Simulation summary

r2SCAN+U gives T′-La2CuO4 a formation energy of -2.95 eV atom⁻¹.
r²SCAN predicts that Mo4AuGaN2 (P2/m) has a volume of 13.1 Å^3/atom.
a learned potential, on slabs that it relaxed and DFT didn't predicts that Sr4Bi6O13 (Amm2) has a weighted surface energy ⟨γ⟩ from the Wulff construction (slabs optimised with an ML potential, not with DFT) of 0.59 J/m^2, a percentage area of the dominant form in the equilibrium habit, from slabs optimised with a machine-learned interatomic potential and not DFT of 38 %, a flatness of the Wulff polyhedron based on surface slabs relaxed only with a machine-learned force field of 1.26, an elongation of the equilibrium crystal shape from slabs relaxed with a machine-learned potential rather than DFT of 1.17 and an ECS sphericity from MLFF-relaxed slabs without DFT relaxation of 0.88.
HSE gives TlGaO2 (I-42d) a calculated minimum direct energy gap of 3.47 eV.